First-principles data

- Ta atom at the [1-210]-axis symmetric tilt grain boundary on the (20-21) plane of hcp Ru, 1 solute atom per 0.72 nm²: DFT-PBEsol (remark: the same calculation in r2SCAN missed its lab check) lowest segregation energy, referenced to a substitutional site in bulk Ru (negative values favour segregation) -0.57 eV